Crystal  Space group  System  Theory  Remark  E_f [eV per atom]  lab value
hexagonal HfAuB4  P6/mmm  -  HSE  -  -0.08  -
cubic KAsN2  Fd-3m  -  LDA  -  0.16  -
YC  P63/mmc  -  SOGGA11  -  0.11  -
monoclinic HfWS4  C2/m  -  BEEF-vdW  -  -1.01  -
rhombohedral SrGeF  R-3m  -  HSE  -  -2.26  -
cubic TaRuAgAl  F-43m  -  SCAN  doubtful: it includes the strain energy of another functional's geometry  -0.17  -
rhombohedral ordered Cd0.125Hg0.875Te  R3m  -  MACE-MPA-0 (machine-learned potential)  -  -0.23  -
monoclinic In2S  C2/m  -  GGA-PBEsol  -  -0.28  -
tetragonal TaMnPt2  I4/mmm  -  PET-OMat-S (machine-learned potential)  -  -0.59  -
Na3SeH  Pm-3m  -  RPA@r²SCAN  -  -0.90  -
trigonal SnZnTe2  P3m1  -  PBEsol+D3(BJ)  -  -0.13  -
monoclinic ordered HfSi0.5Ge1.5  C2  -  AM05  doubtful: it includes the strain energy of another functional's geometry  -0.56  -
tetragonal Lu4SbSe3  I4/mmm  -  r²SCAN  -  -1.63  -
hexagonal Y3MnAl3Si2  P-62m  -  MACE-MPA-0 (machine-learned potential)  -  -0.62  -
CsTlCu2Cl4  I222  -  LDA  doubtful: it includes the strain energy of another functional's geometry  -1.03  -
cubic Cs2LiFeCl6  Fm-3m  -  HSE  not the ground state; doubtful: it includes the strain energy of another functional's geometry  -1.69  -
tetragonal Ta4Ru2NiPdSn4  I-4  -  r²SCAN  -  -0.29  -
BaCdZn2  R3m  -  RPA@r²SCAN  -  -0.18  -
InGaAl4Bi4P2  Cm  -  r²SCAN+D3(BJ)  -  -0.11  -
monoclinic Sr2Ag2ZrSe4S  Cm  -  LAK  doubtful: it includes the strain energy of another functional's geometry  -1.42  -
tetragonal In2Sc3Ga2N7  I4mm  -  MS0  doubtful: it includes the strain energy of another functional's geometry  -0.76  -
orthorhombic Nb2CoSi3  Cmmm  -  PET-OMat-S (machine-learned potential)  -  -0.30  -
hexagonal SrNiO3  P63/mmc  -  HSE  -  -1.73  -
tetragonal SrTe3  P-42_1m  -  HSE  -  -0.90  -
hexagonal RbAlAsH  P6_3mc  -  revTPSS  -  -0.48  -
monoclinic Mg2Ga  C2/m  -  r²SCAN+rVV10  doubtful: it includes the strain energy of another functional's geometry  -0.07  Mg2Ga (P-62c): formation enthalpy = -27.2 kJ/mol (derived from measured fusion and liquid mixing enthalpies, fusion and mixing calorimetry)
monoclinic In4P2BiSb  Pm  Pm configuration, 50% heteroatomic pairs  GGA-PBEsol  -  -0.04  -
Pb4TaNbO9  P3c1  -  WC  doubtful: it includes the strain energy of another functional's geometry  -2.02  -
Sr4Au4AsPBi2  P3m1  -  rMS-RPBEl  doubtful: it includes the strain energy of another functional's geometry  -0.80  -
NaScS2  P63/mmc  -  LAK  doubtful: it includes the strain energy of another functional's geometry  -2.02  -
Li2ZnGeS4  Pmn21  -  SCAN  doubtful: it includes the strain energy of another functional's geometry  -1.05  -
monoclinic Ta2P3  C2/m  -  r²SCAN+rVV10  doubtful: it includes the strain energy of another functional's geometry  -0.65  -